Relaxed structures from a DFT study of Al substituting for Hf at the (-111) twin boundary in monoclinic HfO2

They can include metastable forms and reference structures, such as a clean host or a free molecule. Learned potentials proposed many of the starting structures, and made any amorphous part.

A periodic cell (AlHf119O240, charge -1), relaxed in r2SCAN:
360
Lattice="10.2331 -6.5272 0 9.9524 6.5272 0 3.0351 1.2752 31.4417" pbc="T T T"
O 6.088 -0.441 0.128
O 12.816 -0.439 0.127
O 9.314 6.086 0.126
O 7.745 -3.873 0.346
O 4.239 2.653 0.347
O 10.97 2.655 0.345
O 3.979 -1.721 0.57
O 10.706 -1.722 0.567
O 17.438 -1.721 0.572
Hf 4.15 0.439 0.614
Hf 10.879 0.441 0.611
Hf 17.608 0.439 0.61
Hf 5.983 -2.528 0.825
Hf 12.712 -2.528 0.821
Hf 9.209 3.999 0.824
Hf 5.996 3.313 1.248
O 11.418 -4.087 1.313
Hf 9.498 -3.211 1.252
Hf 0.975 0.397 1.342
Hf 7.702 0.396 1.343
Hf 14.431 0.398 1.34
O 7.916 2.44 1.315
O 14.641 2.441 1.315
Hf 12.722 3.317 1.253
O 7.907 -1.765 1.685
O 14.639 -1.764 1.679
O 11.134 4.764 1.684
O 9.221 -5.237 1.926
O 5.717 1.291 1.927
O 12.444 1.293 1.928
O 2.934 0.487 2.242
O 9.664 0.487 2.24
O 16.391 0.491 2.238
O 5.7 -2.088 2.895
O 12.431 -2.087 2.887
O 8.931 4.438 2.894
O 9.655 -2.917 3.283
O 6.151 3.612 3.28
O 12.877 3.616 3.284
O 0.736 0.187 3.516
O 7.463 0.19 3.514
O 14.191 0.19 3.512
Hf 7.627 -1.999 3.818
Hf 14.364 -2.002 3.807
Hf 10.864 4.529 3.818
O 7.484 -4.039 3.932
O 3.981 2.486 3.933
O 10.708 2.487 3.932
Hf 9.433 -4.96 4.084
Hf 5.927 1.57 4.087
Hf 12.656 1.57 4.086
Hf 2.687 0.919 4.261
Hf 9.412 0.926 4.253
Hf 16.139 0.928 4.251
O 4.632 0.039 4.411
O 11.361 0.04 4.417
O 18.087 0.04 4.411
Hf 4.441 -1.989 4.522
Hf 11.174 -1.992 4.508
Hf 7.672 4.535 4.511
O 11.408 -4.188 4.82
O 7.897 2.343 4.82
O 14.626 2.345 4.819
O 9.18 -1.099 5.009
O 15.91 -1.097 5.005
O 12.405 5.428 5.029
O 6.359 -1.879 5.409
O 13.094 -1.887 5.393
O 9.594 4.65 5.407
O 9.226 -4.517 6.07
O 5.714 2.007 6.078
O 12.445 2.032 6.071
O 2.922 1.189 6.449
O 9.643 1.198 6.437
O 16.37 1.207 6.439
O 10.925 -2.218 6.654
O 7.417 4.307 6.652
O 14.144 4.323 6.669
Hf 11.163 -4.414 6.97
Hf 7.652 2.115 6.977
Hf 14.381 2.117 6.976
O 7.46 0.081 7.083
O 14.19 0.079 7.061
O 10.702 6.607 7.121
Hf 9.408 -0.81 7.224
Hf 16.138 -0.812 7.217
Hf 2.687 -0.802 7.28
Hf 6.15 -1.459 7.435
Hf 12.899 -1.477 7.407
Hf 9.395 5.05 7.423
O 8.103 -2.362 7.527
O 14.844 -2.371 7.522
O 11.347 4.163 7.555
Hf 4.43 2.116 7.677
Hf 11.15 2.127 7.662
Hf 17.873 2.135 7.658
O 4.639 -0.065 8.021
O 11.392 -0.063 7.959
O 18.121 -0.069 7.955
O 12.677 -3.499 8.173
O 9.167 3.037 8.166
O 15.882 3.052 8.184
O 9.862 -4.288 8.535
O 6.358 2.22 8.556
O 13.094 2.215 8.551
O 9.209 -0.393 9.208
O 15.927 -0.38 9.195
O 2.486 -0.395 9.305
O 6.383 -1.168 9.61
O 13.139 -1.199 9.58
O 9.627 5.327 9.609
O 4.19 1.892 9.834
O 10.906 1.909 9.798
O 17.627 1.902 9.781
Hf 11.149 -0.29 10.112
Hf 17.867 -0.295 10.103
O 10.961 -2.323 10.204
Hf 4.372 -0.288 10.231
O 7.446 4.192 10.194
O 14.162 4.215 10.228
Hf 12.902 -3.214 10.367
Hf 9.397 3.314 10.385
Hf 16.116 3.329 10.377
Hf 9.65 -3.866 10.537
Hf 6.16 2.653 10.581
Hf 12.871 2.659 10.565
O 11.609 -4.768 10.685
O 8.093 1.743 10.673
O 14.846 1.767 10.701
Hf 7.925 -0.287 10.819
Hf 14.645 -0.275 10.807
Hf 11.115 6.253 10.889
O 8.125 -2.472 11.064
O 14.869 -2.463 11.101
O 11.369 4.074 11.111
O 12.66 0.626 11.321
O 19.378 0.643 11.301
O 5.922 0.597 11.426
O 9.871 -0.191 11.687
O 16.58 -0.231 11.668
O 3.125 -0.117 11.935
O 12.698 -2.78 12.35
O 9.167 3.732 12.352
O 15.874 3.91 12.354
O 9.866 -3.56 12.67
O 6.389 2.944 12.695
O 13.134 2.946 12.666
O 7.717 -0.534 12.944
O 14.404 -0.509 12.948
O 10.799 5.989 12.955
Hf 7.914 -2.689 13.247
O 17.611 1.797 13.154
Hf 14.657 -2.678 13.259
O 4.226 1.795 13.326
O 10.91 1.842 13.257
Hf 11.183 3.918 13.287
Hf 6.109 0.875 13.527
Hf 19.548 0.944 13.451
Hf 12.828 0.976 13.483
Al 2.823 0.724 13.614
Hf 16.359 0.243 13.69
Hf 9.64 0.265 13.723
Hf 11.435 -2.695 13.934
O 11.579 -0.597 13.901
O 18.304 -0.613 13.886
Hf 7.951 3.814 13.947
O 11.539 -4.867 14.043
Hf 14.695 3.762 14.001
O 7.913 1.586 14.239
O 14.728 1.658 14.165
O 9.507 -1.877 14.488
O 16.235 -1.847 14.465
O 12.805 4.499 14.565
O 5.377 -0.608 14.69
O 6.71 -2.71 14.84
O 13.339 -2.461 14.829
O 9.847 4.071 14.82
O 3.059 0.884 15.457
O 19.327 1.597 15.495
O 16.531 0.99 15.596
O 9.818 1.051 15.616
O 12.602 1.566 15.555
O 5.812 2.138 15.767
O 11.323 -3.123 16.118
O 7.922 3.428 16.165
O 14.588 3.406 16.202
Hf 11.396 -5.302 16.303
O 8.024 -0.768 16.28
O 14.725 -0.826 16.316
O 11.196 5.715 16.282
Hf 14.623 1.242 16.401
Hf 7.872 1.311 16.43
Hf 16.203 -2.299 16.587
Hf 9.501 -2.146 16.631
Hf 6.159 -1.648 16.636
Hf 12.746 4.415 16.645
Hf 12.911 -1.708 16.806
Hf 9.402 4.814 16.806
O 17.668 -0.852 17.012
Hf 4.369 1.227 16.969
Hf 17.883 1.199 17.037
O 10.943 -0.812 17.067
Hf 11.171 1.242 17.061
O 4.151 -0.803 17.225
O 7.698 -3.136 17.293
O 10.925 3.382 17.325
O 14.339 -3.137 17.365
O 6.298 0.38 17.555
O 19.788 0.372 17.637
O 13.072 0.359 17.679
O 12.599 -5.157 17.927
O 15.851 1.349 18.012
O 9.113 1.388 18.017
O 9.837 -2.854 18.56
O 13.056 3.587 18.573
O 6.32 3.66 18.561
O 12.629 -2.022 18.94
O 9.144 4.488 18.925
O 15.876 4.5 18.885
O 4.58 1.43 19.19
O 11.317 1.424 19.249
O 18.058 1.427 19.224
Hf 7.865 -2.922 19.457
Hf 14.603 -2.927 19.504
O 8.085 -0.864 19.527
Hf 11.115 3.589 19.504
O 11.323 5.653 19.518
O 14.81 -0.876 19.588
Hf 6.096 0.002 19.692
Hf 19.576 0.018 19.732
Hf 12.844 0.019 19.765
Hf 2.627 0.696 19.885
Hf 9.343 0.693 19.942
Hf 16.082 0.69 19.937
O 7.38 1.553 20.123
O 20.862 1.556 20.127
Hf 14.349 3.597 20.141
Hf 11.101 -2.93 20.165
O 14.129 1.555 20.18
Hf 7.602 3.587 20.163
O 17.606 -0.751 20.476
O 10.868 -0.746 20.492
O 14.098 5.778 20.456
O 13.09 -3.823 20.71
O 9.578 2.712 20.725
O 16.319 2.716 20.706
O 9.156 -2.996 21.061
O 15.898 -3.007 21.076
O 12.393 3.55 21.078
O 6.321 -0.453 21.713
O 19.789 -0.463 21.735
O 13.049 -0.467 21.761
O 9.116 0.394 22.118
O 15.856 0.387 22.126
O 12.349 6.912 22.093
O 11.338 -2.717 22.327
O 7.835 3.813 22.329
O 14.569 3.814 22.322
Hf 11.104 -0.524 22.637
Hf 17.838 -0.527 22.627
Hf 14.329 6.001 22.607
O 4.568 1.513 22.735
O 11.297 1.518 22.729
O 18.028 1.514 22.725
Hf 12.848 -4.127 22.888
Hf 9.343 2.411 22.9
Hf 16.07 2.408 22.889
Hf 9.366 -3.461 23.049
Hf 5.863 3.063 23.065
Hf 12.598 3.067 23.059
O 14.144 -2.575 23.238
O 10.643 3.955 23.244
O 17.368 3.955 23.231
Hf 7.597 -0.531 23.313
Hf 14.34 -0.533 23.335
Hf 10.839 5.998 23.32
O 7.371 1.66 23.64
O 14.101 1.66 23.638
O 20.831 1.656 23.631
O 9.591 -1.447 23.846
O 12.822 5.083 23.844
O 16.325 -1.45 23.852
O 5.66 -0.602 24.21
O 12.39 -0.595 24.232
O 19.123 -0.598 24.219
O 13.045 -4.576 24.892
O 9.543 1.948 24.898
O 16.271 1.953 24.892
O 19.082 2.762 25.25
O 5.624 2.763 25.258
O 12.354 2.764 25.255
O 7.84 -0.305 25.477
O 14.574 -0.304 25.488
O 11.07 6.223 25.481
O 11.319 -2.611 25.838
Hf 7.605 1.877 25.803
Hf 14.334 1.88 25.801
Hf 21.061 1.879 25.797
O 7.818 3.916 25.836
O 14.545 3.917 25.834
Hf 9.361 -1.744 26.018
Hf 16.093 -1.745 26.025
Hf 12.587 4.783 26.019
Hf 5.87 -1.056 26.207
Hf 12.597 -1.058 26.219
Hf 19.329 -1.057 26.211
O 10.63 -0.18 26.393
O 17.362 -0.18 26.388
O 13.858 6.348 26.385
Hf 4.104 1.867 26.463
Hf 10.835 1.867 26.467
Hf 17.563 1.868 26.461
O 14.113 -2.47 26.742
O 10.61 4.057 26.74
O 17.338 4.057 26.737
O 6.081 0.97 27.039
O 12.809 0.972 27.041
O 19.539 0.971 27.037
O 12.379 -4.721 27.415
O 8.875 1.808 27.419
O 15.604 1.808 27.415
O 9.601 -2.387 27.971
O 16.332 -2.389 27.973
O 12.827 4.141 27.97
O 12.381 -1.365 28.365
O 8.877 5.161 28.361
O 15.606 5.162 28.358
O 4.348 2.083 28.596
O 11.076 2.085 28.599
O 17.805 2.084 28.594
Hf 14.297 -2.256 28.903
Hf 10.794 4.273 28.903
Hf 17.522 4.273 28.9
O 7.766 -0.187 29.007
O 14.495 -0.187 29.006
O 10.99 6.34 29.007
Hf 5.782 0.673 29.186
Hf 12.509 0.674 29.19
Hf 19.237 0.674 29.185
Hf 9.207 1.271 29.403
Hf 15.936 1.271 29.399
Hf 22.665 1.271 29.4
Hf 10.83 -2.297 29.57
Hf 17.561 -2.297 29.57
Hf 14.057 4.231 29.568
O 10.678 -0.223 29.722
O 17.407 -0.223 29.72
O 13.905 6.304 29.719
O 7.245 2.071 29.857
O 13.973 2.071 29.856
O 20.701 2.071 29.856
O 12.855 -3.128 30.132
O 9.351 3.406 30.139
O 16.079 3.401 30.13
O 8.878 -2.095 30.402
O 15.608 -2.096 30.4
O 12.105 4.433 30.401
O 5.281 1.459 31.213
O 12.009 1.459 31.213
O 18.738 1.458 31.211

A periodic cell (AlHf119O240, charge -1), relaxed in r2SCAN:
360
Lattice="10.2331 -6.5272 0 9.9524 6.5272 0 3.0351 1.2752 31.4417" pbc="T T T"
O 1.635 0.737 0.072
O 8.364 0.737 0.071
O 15.092 0.736 0.072
O 10.004 -2.702 0.298
O 6.5 3.825 0.299
O 13.228 3.825 0.299
O 6.254 -0.545 0.501
O 12.982 -0.545 0.502
O 9.477 5.982 0.501
Hf 9.932 -4.911 0.554
Hf 6.429 1.616 0.553
Hf 13.157 1.616 0.554
Hf 8.262 -1.352 0.764
Hf 14.99 -1.352 0.765
Hf 11.485 5.175 0.765
Hf 5.051 -2.044 1.167
Hf 11.779 -2.043 1.167
Hf 8.273 4.484 1.168
O 6.971 -2.912 1.262
O 13.699 -2.912 1.262
Hf 3.25 1.572 1.278
Hf 9.979 1.573 1.279
Hf 16.707 1.573 1.28
O 10.193 3.615 1.262
O 3.462 -0.588 1.613
O 10.191 -0.588 1.613
O 16.918 -0.588 1.614
O 11.497 -4.062 1.861
O 7.993 2.465 1.863
O 14.722 2.465 1.863
O 8.715 -4.874 2.179
O 5.211 1.654 2.178
O 11.939 1.656 2.18
O 7.984 -0.907 2.822
O 14.712 -0.908 2.825
O 11.206 5.619 2.824
O 5.205 -1.742 3.207
O 11.933 -1.742 3.207
O 8.428 4.786 3.208
O 3.01 1.36 3.448
O 9.739 1.361 3.449
O 16.468 1.361 3.45
Hf 3.188 -0.828 3.737
Hf 9.919 -0.828 3.738
Hf 16.645 -0.827 3.739
O 9.76 -2.867 3.857
O 6.257 3.66 3.86
O 12.985 3.661 3.861
Hf 11.709 -3.785 4.009
Hf 8.206 2.742 4.012
Hf 14.934 2.743 4.013
Hf 8.466 -4.428 4.183
Hf 4.963 2.099 4.18
Hf 11.691 2.1 4.184
O 10.412 -5.315 4.347
O 6.91 1.212 4.349
O 13.638 1.213 4.348
Hf 6.725 -0.821 4.434
Hf 13.45 -0.818 4.437
Hf 9.946 5.707 4.437
O 6.952 -3.011 4.747
O 13.681 -3.012 4.745
O 10.177 3.516 4.747
O 4.731 0.072 4.938
O 11.459 0.074 4.939
O 18.187 0.073 4.943
O 8.644 -0.718 5.326
O 15.372 -0.714 5.328
O 11.867 5.814 5.326
O 11.497 -3.336 5.996
O 7.997 3.193 6
O 14.724 3.189 6.002
O 8.695 -4.158 6.367
O 5.194 2.368 6.364
O 11.92 2.373 6.369
O 6.473 -1.048 6.581
O 13.2 -1.046 6.582
O 9.695 5.479 6.583
Hf 6.705 -3.242 6.901
Hf 13.435 -3.243 6.891
Hf 9.932 3.284 6.9
O 9.74 1.25 7.001
O 16.471 1.25 7.013
O 3.014 1.25 7.008
Hf 4.964 0.357 7.14
Hf 11.688 0.362 7.152
Hf 18.415 0.359 7.15
Hf 1.715 -0.306 7.336
Hf 8.445 -0.307 7.337
Hf 15.171 -0.305 7.339
O 3.661 -1.196 7.446
O 10.392 -1.198 7.453
O 17.12 -1.198 7.455
Hf 10.199 -3.23 7.584
Hf 6.699 3.294 7.583
Hf 13.425 3.3 7.59
O 10.438 -5.425 7.889
O 6.941 1.103 7.89
O 13.667 1.105 7.892
O 8.217 -2.321 8.1
O 14.945 -2.323 8.092
O 11.44 4.209 8.104
O 12.138 -3.131 8.464
O 8.636 3.391 8.479
O 15.363 3.402 8.478
O 4.767 0.758 9.131
O 11.475 0.783 9.134
O 18.213 0.77 9.148
O 1.949 -0.028 9.518
O 8.682 -0.032 9.519
O 15.412 -0.031 9.521
O 9.965 -3.455 9.726
O 6.453 3.066 9.72
O 13.179 3.07 9.723
Hf 6.701 0.872 10.048
Hf 13.419 0.886 10.045
Hf 20.132 0.864 10.037
O 13.231 -1.155 10.118
O 9.721 5.364 10.134
O 6.508 -1.161 10.156
Hf 15.176 -2.052 10.287
Hf 8.447 -2.045 10.312
Hf 11.666 4.483 10.312
Hf 11.933 -2.68 10.462
Hf 8.424 3.817 10.485
Hf 15.155 3.817 10.492
O 13.873 -3.613 10.586
O 10.378 2.928 10.621
O 17.117 2.917 10.605
Hf 3.493 0.873 10.72
Hf 10.194 0.89 10.747
Hf 16.921 0.889 10.755
O 10.405 -1.299 11.039
O 17.137 -1.303 11.02
O 13.626 5.214 11.031
O 14.939 1.798 11.249
O 11.71 -4.741 11.255
O 8.206 1.797 11.26
O 5.406 0.974 11.617
O 12.121 0.967 11.603
O 18.89 0.969 11.651
O 8.232 -1.628 12.308
O 14.945 -1.647 12.276
O 11.422 4.963 12.301
O 12.161 -2.42 12.597
O 8.635 4.127 12.644
O 15.378 4.111 12.63
O 3.231 0.628 12.85
O 9.948 0.642 12.891
O 16.684 0.643 12.872
Hf 10.176 -1.508 13.217
Hf 16.897 -1.518 13.178
O 6.435 2.966 13.188
O 13.168 2.973 13.164
Hf 13.38 4.996 13.207
Hf 11.888 -4.45 13.282
O 9.981 -3.552 13.262
Hf 8.37 2.113 13.438
Hf 15.106 2.112 13.44
Hf 11.912 1.397 13.646
O 13.86 0.531 13.744
Hf 5.166 1.396 13.672
Hf 18.621 1.429 13.69
O 7.105 0.54 13.832
Hf 6.976 -1.567 13.915
Hf 13.725 -1.555 13.893
Hf 10.193 4.964 13.931
O 20.636 0.599 13.994
O 10.279 2.809 14.107
O 17.018 2.789 14.113
O 13.636 -3.795 14.183
O 11.801 -0.702 14.416
O 5.024 -0.723 14.45
O 18.475 -0.677 14.475
O 15.626 -1.292 14.727
O 8.882 -1.284 14.796
O 12.094 5.184 14.792
O 14.836 2.772 15.447
O 5.338 2.196 15.549
O 8.131 2.704 15.464
O 12.101 2.127 15.55
O 18.791 2.089 15.624
O 11.621 -3.164 15.868
O 13.793 -1.967 16.131
O 6.857 -1.929 16.109
O 10.037 4.603 16.12
O 3.513 0.381 16.247
O 10.319 0.345 16.284
Hf 10.186 2.412 16.334
Hf 13.63 -4.059 16.39
O 16.734 0.367 16.363
Hf 16.822 2.437 16.391
Al 15.244 -0.812 16.512
Hf 11.871 -1.09 16.581
Hf 5.051 -0.949 16.625
Hf 18.443 -0.83 16.632
Hf 8.487 -0.515 16.779
O 13.575 0.288 16.841
Hf 11.666 5.973 16.77
O 6.498 0.38 17.02
Hf 13.483 2.321 17.018
Hf 6.704 2.431 16.997
Hf 10.177 -4.051 17.078
O 19.942 0.383 17.106
O 16.625 -1.963 17.223
O 13.194 4.563 17.288
O 9.918 -1.906 17.375
O 12.08 -4.998 17.571
O 8.625 1.557 17.615
O 15.415 2.045 17.797
O 11.417 2.483 17.948
O 4.654 2.52 17.963
O 18.129 2.595 17.994
O 12.133 -1.579 18.543
O 8.551 4.884 18.508
O 15.323 4.937 18.57
O 8.169 -0.803 18.914
O 11.409 5.668 18.876
O 14.945 -0.785 18.961
O 10.4 -3.865 19.222
O 6.859 2.648 19.176
O 13.542 2.631 19.248
Hf 16.832 -1.69 19.427
Hf 10.155 -1.68 19.502
O 3.608 0.337 19.533
O 17.116 0.368 19.518
Hf 13.373 4.788 19.468
O 10.339 0.353 19.575
Hf 11.902 -5.302 19.716
Hf 8.371 1.238 19.719
Hf 15.135 1.235 19.685
Hf 4.89 1.904 19.902
Hf 11.616 1.918 19.922
Hf 18.354 1.93 19.917
O 13.167 -3.744 20.088
Hf 13.424 -1.687 20.14
O 9.652 2.791 20.099
Hf 9.842 4.818 20.127
Hf 6.652 -1.718 20.157
O 16.425 2.788 20.22
O 19.882 0.471 20.442
O 6.412 0.483 20.464
O 13.135 0.468 20.465
O 8.658 -2.572 20.712
O 15.365 -2.625 20.694
O 11.832 3.939 20.703
O 18.136 -1.77 21.028
O 11.457 -1.771 21.057
O 14.649 4.755 21.057
O 8.59 0.765 21.723
O 15.327 0.771 21.721
O 22.052 0.759 21.714
O 4.657 1.599 22.094
O 11.387 1.612 22.1
O 18.139 1.604 22.105
O 6.882 -1.488 22.313
O 13.63 -1.494 22.306
O 10.087 5.033 22.289
Hf 6.642 0.694 22.606
Hf 13.381 0.699 22.595
Hf 20.103 0.694 22.599
O 10.35 -3.791 22.705
O 6.836 2.732 22.7
O 13.559 2.738 22.705
Hf 8.392 -2.901 22.871
Hf 15.118 -2.907 22.867
Hf 11.603 3.63 22.866
Hf 11.646 -2.245 23.03
Hf 8.125 4.285 23.017
Hf 14.861 4.276 23.035
O 9.688 -1.354 23.226
O 16.412 -1.357 23.221
O 12.903 5.171 23.227
Hf 3.15 0.684 23.3
Hf 9.879 0.687 23.299
Hf 16.605 0.689 23.292
O 13.148 -3.654 23.608
O 9.638 2.881 23.606
O 16.374 2.876 23.611
O 5.132 -0.235 23.826
O 11.87 -0.233 23.82
O 18.594 -0.237 23.822
O 7.929 0.629 24.2
O 14.661 0.63 24.198
O 21.385 0.623 24.195
O 15.317 -3.384 24.864
O 11.808 3.148 24.865
O 18.543 3.15 24.867
O 11.402 -2.561 25.227
O 7.893 3.966 25.22
O 14.622 3.965 25.225
O 3.383 0.903 25.456
O 10.115 0.904 25.454
O 16.844 0.904 25.457
Hf 13.377 -3.442 25.769
O 6.863 -1.405 25.791
O 13.594 -1.405 25.789
Hf 9.869 3.087 25.765
Hf 16.601 3.084 25.769
O 10.087 5.123 25.79
Hf 11.633 -0.539 25.983
Hf 18.359 -0.54 25.981
Hf 14.855 5.988 25.987
Hf 8.141 0.143 26.177
Hf 14.871 0.144 26.175
Hf 11.364 6.671 26.176
Hf 9.883 -3.458 26.427
O 6.17 1.02 26.374
O 12.901 1.02 26.371
O 19.629 1.021 26.37
Hf 6.378 3.069 26.425
Hf 13.102 3.068 26.425
O 9.656 -1.27 26.701
O 16.384 -1.272 26.7
O 12.879 5.256 26.701
O 11.855 -4.357 27.006
O 8.35 2.17 27.005
O 15.079 2.171 27.006
O 14.647 -3.504 27.384
O 11.141 3.022 27.383
O 17.872 3.023 27.385
O 11.876 -1.211 27.925
O 18.603 -1.21 27.925
O 15.099 5.315 27.927
O 7.925 -0.18 28.323
O 14.654 -0.18 28.323
O 11.149 6.347 28.322
O 10.12 -3.252 28.563
O 6.614 3.274 28.562
O 13.342 3.274 28.562
Hf 9.837 -1.07 28.859
Hf 16.565 -1.07 28.858
O 3.316 0.997 28.949
O 10.044 0.997 28.949
O 16.773 0.998 28.95
Hf 13.06 5.456 28.859
Hf 8.052 1.858 29.14
Hf 14.781 1.859 29.139
Hf 21.51 1.858 29.141
Hf 14.984 -4.075 29.353
Hf 11.479 2.452 29.352
Hf 18.208 2.452 29.354
Hf 13.102 -1.114 29.519
Hf 9.596 5.413 29.519
Hf 16.326 5.413 29.521
O 6.22 0.959 29.672
O 12.949 0.959 29.672
O 19.678 0.959 29.672
O 13.027 -3.274 29.808
O 9.522 3.253 29.808
O 16.252 3.253 29.809
O 8.399 -1.919 30.122
O 15.127 -1.92 30.12
O 11.622 4.607 30.12
O 11.154 -0.913 30.347
O 17.881 -0.913 30.347
O 14.377 5.614 30.348
O 7.556 2.639 31.154
O 14.284 2.64 31.154
O 21.012 2.64 31.154
